{"formula": "gas-phase dissociative ionization e⁻ + MoO2Cl2(OMe2) → MoO2Cl2 + Me2O⁺ + 2 e⁻", "xc": "PBE0-D3(BJ)//ωB97X-D3(BJ)", "remark": "not checked against measurements", "E_th (thermochemical, 0 K) [eV]": 10.00}
{"formula": "gas-phase dissociative electron attachment e⁻ + ZrF2(NMe2)2 → ZrF2(NMe2) + NMe2⁻", "xc": "B2GP-PLYP-D3(BJ)//ωB97X-D3(BJ)", "remark": "not checked against measurements", "E_th (thermochemical, 0 K) [eV]": 3.38}
{"formula": "gas-phase dissociative electron attachment e⁻ + HiPr-amd → CH3CHNHC(CH3)NCH(CH3)2⁻ + CH3", "case": "parent molecule: N,N'-diisopropylacetamidine", "xc": "B2GP-PLYP-D3(BJ)//ωB97X-D3(BJ)", "remark": "not checked against measurements", "E_th (thermochemical, 0 K) [eV]": 3.25}
{"formula": "electron-impact ion-pair formation from gas-phase SiHCl2 giving SiHCl⁺ and Cl⁻", "xc": "r2SCAN-D4//ωB97X-D3(BJ)", "remark": "not checked against measurements", "E_th (thermochemical, 0 K) [eV]": 9.00}
{"formula": "the gas-phase dissociative ionization e⁻ + BBrI2 → BBrI + I⁺ + 2 e⁻", "xc": "PBE0-D3(BJ)//ωB97X-D3(BJ)", "remark": "not checked against measurements", "E_th (thermochemical, 0 K) [eV]": 13.72}
{"formula": "the gas-phase ion-pair formation e⁻ + GeMe3(OPh) → GeMe3⁺ + OPh⁻ + e⁻", "xc": "PBE0-D3(BJ)//ωB97X-D3(BJ)", "remark": "not checked against measurements", "E_th (thermochemical, 0 K) [eV]": 7.32}
{"formula": "TiCl4⁻ + H2O⁺ ion-pair channel of gas-phase TiCl4(OH2) under electron impact", "xc": "PBE0-D3(BJ)//ωB97X-D3(BJ)", "remark": "not checked against measurements", "E_th (thermochemical, 0 K) [eV]": 9.87}
{"formula": "gas-phase dissociative electron attachment e⁻ + Ru(dmae)2 → Ru(dmae) + dmae⁻", "case": "dmae: 2-dimethylaminoethoxo", "xc": "PBE0-D3(BJ)//ωB97X-D3(BJ)", "remark": "not checked against measurements; a ground state's spin is unsure", "E_th (thermochemical, 0 K) [eV]": 3.42}